Calculated properties

Within r²SCAN+rVV10, Ni5CoTe12 (C2/m) is found to have a formation energy of -0.2 eV per atom.

Within r²SCAN+U, GdY3Fe4O12 (Pm) is found to have a formation energy of -2.9 eV per atom.

Within DFT-r2SCAN, Sc2Ti (C2/m) is found to have a formation energy of 0.1 eV per atom.

Within DFT-r2SCAN, Pa(BH4)3 (Fm-3c) is found to have a formation energy of -0.2 eV per atom.

Y2Pt4InGa3 (P-4m2) was studied in DFT-r2SCAN, where its formation energy equals -1.0 eV per atom.

Within DFT-r2SCAN, trigonal K3ErV2O8 is found to have a formation energy of -2.8 eV per atom.

Y6AuSe2S3 (C2/m) was studied in DFT-r2SCAN, where its formation energy equals -2.0 eV per atom.

SrCeAg2F8 (Pmmm) was studied in DFT-r2SCAN, where its formation energy equals -3.1 eV per atom.

Cu9Fe9S16 (P-42m) was studied in DFT-r2SCAN, where its formation energy equals -0.5 eV per atom.

Within DFT-r2SCAN, Cs2SeOF4 (Cmcm) is found to have a formation energy of -2.3 eV per atom.

CaIrSn3 (I4mm) was studied in DFT-r2SCAN, where its formation energy equals -0.4 eV per atom.

Rb3NpSb3Se8 (R-3m) was studied in r²SCAN+rVV10, where its formation energy equals -1.0 eV per atom.

Within DFT-r2SCAN, Ni5PdZn6 (Cmmm) is found to have a formation energy of -0.3 eV per atom.

AgIrCl2F4 (C2/m) was studied in DFT-r2SCAN, where its formation energy equals -1.3 eV per atom.

YRh2In (Fm-3m) was studied in DFT-r2SCAN, where its formation energy equals -0.8 eV per atom.

La2NiPt3Al4 (P-4m2) was studied in DFT-r2SCAN, where its formation energy equals -1.0 eV per atom.